Formula  Space group  Case  Functional  Remark  Result
GaAlO3  R32  Cr on Ga's site  HSE06  further charges may be stable  charge-state transition level (+2/+1) referenced to the VBM 0.45 eV; charge-state transition level (+2/+1) under the CBM 5.58 eV; charge-state transition level (+1/0) referenced to the VBM 1.37 eV; charge-state transition level (+1/0) under the CBM 4.66 eV; charge-state transition level (0/-1) referenced to the VBM 5.60 eV; charge-state transition level (0/-1) under the CBM 0.43 eV
Ca₇In₃O₂  Cmmm  (110) surface, outermost layer a half layer of Ca, subsurface CaO, Ca and In  r2SCAN  -  isotropic surface stress f (tensile positive) 0.9 N/m
silicon  -  interstitial boron (Bᵢ) diffusion, diamond-cubic, q = -1  r2SCAN  -  3D migration barrier 0.56 eV
barium orthovanadate  R3̄m  (101̄1) surface, outermost layer a half layer of Ba, subsurface Ba and O  r2SCAN  -  surface energy σ 0.66 J m-2